Calculated properties

According to r²SCAN, the Mo-H pair (Mo on Cu's site and interstitial H) in Cu (Fm-3m) (108-site supercell, 1.80 Å apart, sharing 3 host neighbours, H beside 3 Cu) has a relaxation volume change ΔV_rel on pairing of 1.5 Å³, a maximum displacement d_max of the host atoms of 0.16 Å, a Bader charge on Mo of 0.62 e, a minimum Mo-Cu distance of 2.56 Å, a displacement of Mo from the ideal lattice site of 0.05 Å and a Bader charge on H of -0.33 e.